DFT results

* ordered Ta$_{1.5}$Nb$_{0.5}$Ru in Amm2: MACE-MPA-0 (machine-learned potential) shear modulus (Hill average) 73.96 GPa, Young's modulus (Hill average) 202.9 GPa, highest zone-centre vibration of the computed cell 223.0 cm⁻¹, energy of mixing from Ta2Ru and Nb2Ru in the I4/mmm structure -5.596 meV/atom, Poisson's ratio (Hill average) 0.372, longitudinal speed of sound in a polycrystal 5.093 km/s
* Tl$_{2}$ZnSiTe$_{4}$ in I$\bar{4}$2m: r²SCAN volume 31.3 Å³/atom
* CsNiC$_{2}$N$_{2}$Br in I4/mmm, neutral C antisite on the N site, 28 atoms per supercell, pure elements as reference: r2SCAN+rVV10 formation energy 3.48 eV
* Fe6GaSi in P4/mmm: PBEsol+DMFT largest lasting moment of a d shell in the paramagnet 2.369 μB, largest instantaneous moment of a d shell 2.634 μB